Calculated properties

[DFT-PBEsol] Nb4B2SnGe [P-6m2]: bulk modulus B0 = 179 GPa
[DFT-r2SCAN] PbF₃(001) surface [#225], 18.0-Å-thick slab: ionization potential (IP) = 8.5 eV
[vdW-DF2] Cd₅ZnS₃Se₃ [#8], neutral vacancy on the Cd sublattice (VCd) (site 4 of 5), 24-atom supercell, referenced to the pure elements (remark: doubtful: it includes the strain energy of another functional's geometry): formation enthalpy = 2.8 eV
[mTASK] PtTe5, (100) film, about 10 Å thick, with Se for the outermost Te: DOS near EF (about ±0.2 eV) = 0.406 states/eV per atom
[DFT-PBEsol] beta-MoSi₂ [#180], Gd dopant on a Mo site (GdMo), 1-in-9 replacement (remark: doubtful): net μ_spin per cell = 7.138 Bohr magnetons, largest local spin magnetic moment μ_spin = 6.782 Bohr magnetons
[PET-OMat-S (machine-learned potential)] CrIrCo₂(010) surface [#63], 8.8-Å-thick slab: surface energy = 2.8 J m-2
[DFT-PBEsol] ordered Ti₂CGe₀.₅Sn₀.₅(11-20) surface [#187], 4.7-Å-thick slab: surface energy = 2.4 J m-2
[DFT-PBEsol] Eu₂RuH₆ [#225]: cell length a = 7.341 Å, theoretical density = 6.902 g cm⁻³, nearest-neighbor distance averaged over all atoms = 1.917 Å, shortest interatomic contact = 1.723 Å; vs experimental value: a = 7.566 Å (Sr2RuH6 type, X-ray powder diffraction)
[DFT (LDA)] Ag₄Cu(001) surface [#63], 4.0-Å-thick slab (remark: doubtful: the k-mesh, or the interpolation on it, may be too coarse): DOS near EF (about ±0.2 eV) = 0.377 states/eV per atom
[DFT-r2SCAN] La₃BiO [#166]: cell length a = 7.166 Å, c-axis lattice parameter = 8.801 Å
[r²SCAN+D3(BJ)] Ti₂Sn₃Se₁₀ [#12], two-dimensional structure, thickness 1 layer: electron affinity χ = 5.9 eV
[DFT-PBEsol] wolframite-type MgMoO₄, Si dopant on a Mg site (SiMg), 12.5% Si-doped: net μ_spin per cell = 2 Bohr magnetons, largest local spin magnetic moment μ_spin = 0.254 Bohr magnetons
[SevenNet-l3i5 (machine-learned potential)] dittmarite-type KH₂NiPO₅ (remark: without LO-TO splitting): highest Γ-point phonon frequency = 3399 cm^-1
[DFT-r2SCAN] Zr₈Al₂C₃N₃ [#164]: DOS near EF (about ±0.4 eV) = 0.266 states/eV per atom
[mBEEF] Cd₅HgTe₆ [#1], Bi dopant on a Te site (BiTe) (site 3 of 3), 1-in-18 replacement: calculated widest band gap in the vicinity of the Fermi level = 0.501 eV, calculated electronic gap between occupied and empty levels = 0.000 eV
[SOGGA] Ba5Mg [C2/m]: DOS near EF (about ±0.2 eV) = 1.582 states/eV per atom
[SCAN+rVV10] Ag2CuAl2 [Imm2], (010) surface, 5.6 Å film: calculated energy gap = 0.0 eV
[TASK] Ca₂TiNi₃As₄ [#21] (remark: doubtful: the average over energy may be far from the value at the Fermi level itself, and can even change the other way): DOS near EF (about ±0.4 eV) = 0.425 states/eV per atom
[DFT-r2SCAN] Sc3Cu2Zn3 [P-62m], Al substituting for Zn, 1 in 9: cell length a = 6.694 Å, c-axis lattice parameter = 3.544 Å, mean distance between the dopant and its 10 nearest neighbours = 2.869 Å, relative change in volume per atom = 0.414 %
[DD-r²SCANH] ordered Cs₀.₅K₀.₅MgSb [#99], neutral Cs antisite on the K site (CsK), 24 atoms/cell: calculated widest band gap in the vicinity of the Fermi level = 1.889 eV, calculated electronic gap between occupied and empty levels = 1.889 eV
[DFT-PBEsol] Au₂CuAg₅ [#139]: enthalpy of formation = 0.0 eV atom⁻¹
[HSE12s] ordered Sn₀.₅Ge₀.₂₅Si₀.₂₅(001) surface [#11], d_slab = 7.0 Å, hydrogen termination: calculated direct band gap = 1.327 eV
[DFT-PBEsol] BeZnSn₂As₄ [#82], Bi dopant on a Sn site (BiSn) (site 1 of 2), 1-in-10 replacement: net μ_spin per cell = 0.925 Bohr magnetons, largest local spin magnetic moment μ_spin = 0.070 Bohr magnetons
[DFT (LDA)] In2AsSb [I-42d], (110) surface, 6.7 Å film: ionization potential (IP) = 4.9 eV
[DFT-PBEsol] La₆Co₂Ni [#162]: average volume per atom = 29 A^3/atom
[HISS] TaNbCrFe(110) surface [#99], 6.5-Å-thick slab: DOS near EF (about ±0.2 eV) = 0.487 states/eV per atom, degree of spin polarisation around EF = 7.19 %, largest local spin magnetic moment μ_spin = 3.437 Bohr magnetons
[r²SCAN+SOC] ZrTe₂ [#12], Bi dopant on a Te site (BiTe), 1-in-24 replacement: DOS near EF (about ±0.4 eV) = 0.295 states/eV per atom
[DFT-r2SCAN] YNi₄In [#216], neutral Y antisite on the In site (YIn), 24-atom supercell, referenced to the pure elements: formation enthalpy = -0.1 eV
[DFT-PBEsol] V₃Mn₂Al₂(10-11) surface [#166], 7.0-Å-thick slab: nearest-neighbor distance averaged over all atoms = 2.379 Å, slab thickness d between the centres of the outermost atoms = 6.412 Å, shortest interatomic contact = 2.302 Å
[DFT (LDA)] Sc2Hf2N3 [C2/m], (001) surface, 10.8 Å film: DOS near EF (about ±0.2 eV) = 0.405 states/eV per atom
[DFT-r2SCAN] WVO₄(010) surface [#31], 9.4-Å-thick slab (remark: doubtful: the k-mesh, or the interpolation on it, may be too coarse): magnetic moment = 0.3 Bohr magnetons per atom
[HSE12s] LaAg6Al6 [C2/m]: DOS near EF (about ±0.4 eV) = 0.266 states/eV per atom